Calculated properties

crystal & symmetry & functional & result \\
\hline
tetragonal ordered ScTe$_{0.5}$S$_{0.5}$ & P4/mmm & HSE12 & volume 21.5 Å³ per atom \\
triclinic C$_{16}$H$_4$F$_6$P$_2$S$_2$ & P$\bar{1}$ & r2SCAN+D3(BJ) & mean electron effective mass 3.22 electron masses \\
trigonal CoAg$_3$Sn$_4$ & P$\bar{3}$m1 & MACE-MPA-0 (machine-learned potential) & shear modulus (Hill average) 18.08 GPa; Young's modulus (Hill average) 49.42 GPa; elastic constant C11 79.66 GPa; elastic constant C12 58.27 GPa; elastic constant C13 45.00 GPa; elastic constant C33 102.0 GPa \\
rhombohedral Pb$_2$GeBr$_6$ & R$\bar{3}$m & rev-vdW-DF2 & computed band gap 1.97 eV \\